{"formula": "L12 MnPd3", "sg": "Pm-3m", "xc": "HISS", "density of states within about 0.2 eV of the Fermi level [states/eV per atom]": 0.482, "spin polarisation near the Fermi level [%]": -61.24, "largest spin moment on one atom [μB]": 4.479, "experiment": "MnPd3 (tetragonal, I4/mmm): ordered moment 4.1 μB (for Mn, 77 K)"}